DFT results

At the transition-state theory on r2SCAN+rVV10 level, the etch step (*Si)2(*SiH)Si• + COF2(g) → (*Si)2(*SiH)SiF + COF(g) (the dangling bond taking F from COF2) on Si(100)(2×1) with two H atoms per dimer (one on each Si) (1.18 nm² cell) (remark: this method missed its lab check on barriers; semilocal DFT tends to lower or remove radicals' barriers) shows a log10 of the elementary-step rate per free surface site in s⁻¹ from the gas at p = 1 Torr and T = 25 °C of -11.5, a log10 of the elementary-step rate per free surface site in s⁻¹ from the gas at p = 1 Torr and T = 250 °C of -5.4, a log10 of the elementary-step rate per free surface site in s⁻¹ from the gas at p = 1 Torr and T = 600 °C of -1.8, a log10(k/s⁻¹) for barrier crossing from the adsorbed state at 25 °C of -4.4 and a log10(k/s⁻¹) for barrier crossing from the adsorbed state at 250 °C of 2.9.

According to transition-state theory on HSE06-D3(BJ)//r2SCAN+rVV10, the etch step CCl4(g) → CCl3 (near the surface, with no covalent bond to it) + Cl (on 1 Al), with the surface's Al-O formed, where the CCl3 is held as a cation (CCl4 breaking its C-Cl bond) on bare amorphous Al2O3 (1.11 nm² cell) (remark: not checked against measurements; one patch of a glass that a learned potential made) has a log10 of the elementary-step rate per free surface site in s⁻¹ from the gas at p = 1 Torr and T = 250 °C of 2.9, a log10 of the elementary-step rate per free surface site in s⁻¹ from the gas at p = 1 Torr and T = 600 °C of 2.4, a log10(k/s⁻¹) for barrier crossing from the adsorbed state at 25 °C of 4.0, a log10(k/s⁻¹) for barrier crossing from the adsorbed state at 250 °C of 7.6 and a log10(k/s⁻¹) for barrier crossing from the adsorbed state at 600 °C of 9.6.

According to transition-state theory on r2SCAN+rVV10, the reaction SiH4(g) + H* → SiH3* + H2(g) (exchange with a surface group; the molecule's H atom bonds to the surface group's H atom, and the rest of the molecule stays on the surface) at a surface P atom on H-covered 2×2 In0.5Ga0.5P(001) surface (one H on each dimer, 1.28 nm² cell) (remark: not checked against measurements; one random arrangement of the alloy) has a common logarithm of the barrier-crossing frequency per free site, in s⁻¹, from the gas at 1 Torr and 400 °C of -4.2, a common logarithm of the barrier-crossing frequency per free site, in s⁻¹, from the gas at 1 Torr and 550 °C of -2.7, a common logarithm of the barrier-crossing frequency per free site, in s⁻¹, from the gas at 1 Torr and 700 °C of -1.7, a log10(k/s⁻¹) from the adsorbed state at 400 °C of 2.8 and a log10(k/s⁻¹) from the adsorbed state at 550 °C of 4.5.

According to transition-state theory on RPBE//r2SCAN+rVV10, the reaction CH3(g) + H* → CH4(g) (abstraction by a radical) at a surface Ge atom next to Si on H-covered Si(001)-2×1 (2.36 nm² cell) (remark: r2SCAN+rVV10 missed its lab check on barriers) has a common logarithm of the reaction rate in s⁻¹ per open site under 1 Torr of reactant gas at 400 °C of 3.6, a common logarithm of the reaction rate in s⁻¹ per open site under 1 Torr of reactant gas at 600 °C of 3.8, a common logarithm of the reaction rate in s⁻¹ per open site under 1 Torr of reactant gas at 800 °C of 4.0 and a common logarithm of the reaction rate in s⁻¹ per open site under 1 Torr of reactant gas at 1000 °C of 4.2.

According to transition-state theory on rev-vdW-DF2//r2SCAN+rVV10, the reaction BCl3(g) + H* → BCl2* + HCl(g) (exchange with a surface group; the two bonds swap partners) at a surface Sn atom next to Ge on hydrogen-covered germanium (001) 2×1 surface (2.56 nm² cell) (remark: not checked against measurements) has a common logarithm of the barrier-crossing frequency per free site, in s⁻¹, from the gas at 1 Torr and 300 °C of -6.5, a common logarithm of the barrier-crossing frequency per free site, in s⁻¹, from the gas at 1 Torr and 400 °C of -5.2, a common logarithm of the barrier-crossing frequency per free site, in s⁻¹, from the gas at 1 Torr and 500 °C of -4.2, a log10(k/s⁻¹) from the adsorbed state at 300 °C of 1.9, a log10(k/s⁻¹) from the adsorbed state at 400 °C of 3.6 and a log10(k/s⁻¹) from the adsorbed state at 500 °C of 4.9.

At the transition-state theory on HSE06-D3(BJ)//r2SCAN+rVV10 level, the reaction O-Sb(OEt)2* + H2O → O-Sb(OH)(OEt)* + EtOH (co-reactant's ligand exchange; following O-H* + Sb(OEt)3 → O-Sb(OEt)2* + EtOH; the grafted Sb is bonded to one O of the surface) on α-cristobalite SiO2(101) with single silanols (one OH per surface Si) at 4.9 per nm² (1.63 nm² cell) (remark: r2SCAN+rVV10 missed its lab check on barriers; the products lie above the transition state) shows a common logarithm of the barrier-crossing frequency per free site, in s⁻¹, from the gas at 1 Torr and 100 °C of -1.6, a common logarithm of the barrier-crossing frequency per free site, in s⁻¹, from the gas at 1 Torr and 200 °C of -0.9, a common logarithm of the barrier-crossing frequency per free site, in s⁻¹, from the gas at 1 Torr and 300 °C of -0.4, a common logarithm of the barrier-crossing frequency per free site, in s⁻¹, from the gas at 1 Torr and 400 °C of -0.1, a log10(k/s⁻¹) from the adsorbed state at 100 °C of 0.0 and a log10(k/s⁻¹) from the adsorbed state at 200 °C of 2.7.

According to transition-state theory on HSE06-D3(BJ)//r2SCAN+rVV10, the ligand transfer F* + Al(CH3)3 → CH3* + AlF(CH3)2, which hands CH3 to a top La atom (originally bonded to 9 F; already with 2 CH3 in place of as many F) on LaF3(0001) slab (1.33 nm² cell) (remark: r2SCAN+rVV10 missed its lab check on barriers; a higher saddle may lie on the way; the barrier may be largely the molecule's release from another site; the products lie above the transition state) has a log10 of the gas-surface reaction rate per open site in s⁻¹ at 1 Torr and 350 °C, gas phase as the initial state of -3.1, a log10(k/s⁻¹) from the adsorbed state at 150 °C of -9.2, a log10(k/s⁻¹) from the adsorbed state at 250 °C of -5.1 and a log10(k/s⁻¹) from the adsorbed state at 350 °C of -2.4.

According to transition-state theory on RPBE//r2SCAN+rVV10, the reaction S-H* + Si2Cl6 → S-Si(SiCl3)Cl2* + HCl (first ligand exchange; SiCl3 = trichlorosilyl) on Ge(100)-(2×1), SH + H on every dimer, non-alternating (all SH on the same side of the dimer row) (1.28 nm² cell) (remark: r2SCAN+rVV10 missed its lab check on barriers) has a common logarithm of the barrier-crossing frequency per free site, in s⁻¹, from the gas at 1 Torr and 100 °C of -30.1, a common logarithm of the barrier-crossing frequency per free site, in s⁻¹, from the gas at 1 Torr and 200 °C of -23.8, a common logarithm of the barrier-crossing frequency per free site, in s⁻¹, from the gas at 1 Torr and 300 °C of -19.7 and a common logarithm of the barrier-crossing frequency per free site, in s⁻¹, from the gas at 1 Torr and 400 °C of -16.8.